crystal	case	functional	remark	¹⁷O quadrupole coupling C_Q (eQV_zz/h) [MHz]	quadrupole asymmetry parameter η
amorphous InGaZnO4	O atom (neighbours Ga at 1.94 Å (which has 5 O), In at 2.08 Å (6 O), Zn at 2.12 Å (5 O), In at 2.39 Å (6 O); 2.18 Å from the defect) at an O vacancy (charge +2; the missing O was bonded to 1 In and 3 Zn; nearest metals Zn at 2.0 Å, Zn at 2.1 Å, In at 2.3 Å, Zn at 2.6 Å and In at 3.2 Å)	LAK on r²SCAN geometries	such values missed their lab check; a learned potential made the glass	3.33	0.83